With r2SCAN, we obtain for a Zn$_{3}$Al(11$\bar{2}$0) slab (R$\bar{3}$m) (7.0 Å film) a γ$_{surf}$ of 0.9 J m-2.
With r²SCAN+SOC, we obtain for a Nb$_{2}$RuTe$_{4}$(110) slab (C2/m) (7.1 Å film) (remark: doubtful: it includes the strain energy of another functional's geometry) a γ$_{surf}$ of 0.6 J m-2.
Calculations on a K$_{2}$TlVSe$_{4}$(001) slab (I$\bar{4}$2m) (7.6 Å film) with HSE06 yield a γ$_{surf}$ of 0.1 J m-2.
Calculations on a Hf$_{2}$Mn$_{3}$Ga(10$\bar{1}$0) slab (P6$_{3}$/mmc) (8.5 Å film) with r2SCAN yield a γ$_{surf}$ of 1.6 J m-2.
Calculations on a SnTe$_{3}$(100) slab (P4/nmm) (6.6 Å film) with HSE06 (remark: doubtful: it includes the strain energy of another functional's geometry) yield a γ$_{surf}$ of 0.2 J m-2.
Calculations on a BaCaNi$_{4}$Ge$_{2}$(11$\bar{2}$0) slab (P$\bar{6}$m2) (6.1 Å film) with HSE06 (remark: doubtful: it includes the strain energy of another functional's geometry) yield a γ$_{surf}$ of 1.1 J m-2.
Calculations on a CaCoNiSi$_{2}$(100) slab (I$\bar{4}$m2) (3.9 Å film) with r²SCAN+rVV10 yield a γ$_{surf}$ of 1.8 J m-2.
Calculations on an AgAlS$_{2}$(010) slab (Pna2$_{1}$) (11.8 Å film) with HSE06 yield a γ$_{surf}$ of 0.5 J m-2.
Calculations on a BaO(10$\bar{1}$0) slab (P6$_{3}$/mmc) (15.6 Å film) with r²SCAN+D3(BJ)-ATM yield a γ$_{surf}$ of 0.6 J m-2.
With MEAM (force field), we obtain for a Fe$_{5}$Pd$_{7}$(100) slab (C2/m) (6.6 Å film) a γ$_{surf}$ of 2.2 J m-2.
With r2SCAN, we obtain for a UCuSb$_{2}$(100) slab (P4/nmm) (6.4 Å film) (remark: doubtful: it includes the strain energy of another functional's geometry) a γ$_{surf}$ of 0.9 J m-2.
With vdW-DF3-opt2, we obtain for a ZrPdNiSn(110) slab (F$\bar{4}$3m) (4.5 Å film) (remark: doubtful: it includes the strain energy of another functional's geometry) a γ$_{surf}$ of 1.5 J m-2.
With PET-OMat-S (machine-learned potential), we obtain for a Ti$_{3}$Mo$_{2}$Pt(110) slab (P4/mmm) (6.7 Å film) a γ$_{surf}$ of 2.0 J m-2.
Calculations on the (100) surface of BaGaSbF (P4/nmm) (4.8 Å film) with PET-MAD-S 1.6 (machine-learned potential) yield a γ$_{surf}$ of 0.5 J m-2.
Calculations on a Ta$_{3}$Nb$_{2}$W$_{5}$(110) slab (P2/m) (7.1 Å film) with optPBE-vdW (remark: doubtful: it includes the strain energy of another functional's geometry) yield a γ$_{surf}$ of 3.2 J m-2.
With PBEsol, we obtain for the (001) surface of PtN2 (Pa-3) (12.0 Å film) a γ$_{surf}$ of 2.4 J m-2.
Calculations on the (100) surface of BaBF5 (Pmn21) (12.4 Å film) with r²SCAN-L (remark: doubtful: it includes the strain energy of another functional's geometry) yield a γ$_{surf}$ of 0.4 J m-2.
With LAK, we obtain for a zincblende BeO(110) slab (8.1 Å film) (remark: doubtful: it includes the strain energy of another functional's geometry) a γ$_{surf}$ of 1.6 J m-2.
With r2SCAN, we obtain for a ScTi$_{2}$Ru$_{3}$(110) slab (P4/mmm) (8.7 Å film) a γ$_{surf}$ of 2.6 J m-2.
Calculations on a Ca$_{2}$AlBiO$_{6}$(010) slab (P2$_{1}$/c) (5.6 Å film) with HSE06 yield a γ$_{surf}$ of 1.1 J m-2.
With LDA, we obtain for a Ca$_{2}$Ag$_{3}$In$_{2}$(100) slab (C2/m) (10.2 Å film) (remark: doubtful: it includes the strain energy of another functional's geometry) a γ$_{surf}$ of 0.9 J m-2.
With PBEsol, we obtain for a LaFeSi$_{2}$(11$\bar{2}$0) slab (R$\bar{3}$m) (7.8 Å film) (remark: doubtful) a γ$_{surf}$ of 1.6 J m-2.
With PBEsol, we obtain for a B$_{2}$PAs(110) slab (I$\bar{4}$2d) (8.2 Å film) a γ$_{surf}$ of 1.9 J m-2.
Calculations on an Au$_{5}$Cu(10$\bar{1}$0) slab (P$\bar{6}$2m) (12.7 Å film) with r²SCAN-L (remark: doubtful: it includes the strain energy of another functional's geometry) yield a γ$_{surf}$ of 0.9 J m-2.